Q: What does vdW-DF3-opt1 give for Al3ZnPt4 (I4/mmm, No. 139) (remark: doubtful: it includes the strain energy of another functional's geometry)?
A: The formation energy per atom is -0.85 eV per atom.

Q: What does HSE06 give for CdSnS2 (P63mc)?
A: The formation energy per atom is -0.48 eV per atom.

Q: What does PET-OMat-S (machine-learned potential) give for SnPd5TeSe (Cmmm, No. 65) (remark: doubtful: it includes the strain energy of another functional's geometry)?
A: The formation energy per atom is -0.43 eV per atom.

Q: What does r2SCAN give for Pd4IrMg5 (P4/mmm, No. 123)?
A: The formation energy per atom is -0.66 eV per atom.

Q: What does MACE-MPA-0 (machine-learned potential) give for Fe3Co3Ni2 (R-3m)?
A: The formation energy per atom is 0.05 eV per atom.

Task: estimate the AM05 result for CuNi4Co3 (P4mm, No. 99) (remark: doubtful: it includes the strain energy of another functional's geometry).
Answer: formation energy per atom 0.03 eV per atom

Task: estimate the PBEsol result for D019 Ir3W.
Answer: formation energy per atom -0.36 eV per atom

Q: What does PET-OMat-S+D3(BJ) (machine-learned potential) give for a two-dimensional crystal of Pt3SnS4Se4 (Cm, No. 8) (1 layer)?
A: The formation energy per atom is -0.31 eV per atom.